Calculated properties

Compound	Case	Method	Remark	Result
baddeleyite-type HfO2	Fe at an interstitial site, charge -1, spin 1/2, about C1 symmetry, nucleus: Fe with 4 O at 1.95 to 2.20 Å and 5 Hf at 2.55 to 2.74 Å, part of the defect and with the most spin	PBEsol on HSE06 geometries	transition-metal guests' couplings missed their lab check; the orbital term is left out, and may be large	A_iso(⁵⁷Fe) 1.03 MHz; iron-57 axial hyperfine constant (A∥ − A_iso)/2 -13.5 MHz
α-quartz SiO2(0001) (9.7 geminal silanols per nm²) with adsorbed SiH3(NiPr2)	undissociated, 0.70 molecules/nm²	ωB97M-V//r2SCAN+rVV10	the same calculation in r2SCAN+rVV10 missed its lab check	ΔE_ads (negative means binding) -0.66 eV